Computed values

## Hf(MeCp)2Me(OMe) adsorbed on Si(100)-(2×1), with one H on each dimer atom, coverage 0.42 per nm², intact
r2SCAN+rVV10 results
shortest adsorbate-surface Hf(ads)···H(surf) contact (non-bonded): 3.45 Å
largest-magnitude change in Hf-C bond length on adsorption (signed): 0.027 Å

## HfCl4 adsorbed on diamond(111), with one H on each top C atom, coverage 1.14 per nm², intact
r2SCAN+rVV10 results
shortest adsorbate-surface Hf(ads)···H(surf) contact (non-bonded): 3.45 Å
largest-magnitude change in Hf-Cl bond length on adsorption (signed): 0.003 Å